First-principles data

## α-cristobalite SiO2(101) surface with 4.9 single silanols/nm², etch step (*O)3SiBr + HF(g) + H2O(g) → (*O)3SiF + HBr(g) + H2O(g) (HF replacing Br, with H2O as the proton's relay), 1.63 nm² surface cell
HSE06-D3(BJ)//r2SCAN+rVV10 results
remark: r2SCAN+rVV10 missed its lab check on barriers; a higher saddle may lie on the way; a lower path may exist; the saddle covers only part of the step
intrinsic activation barrier (referenced to the adsorbed reactants): 1.46 eV
barrier height relative to the separated reactants: 0.14 eV
Ea,rev (from an intermediate): 1.48 eV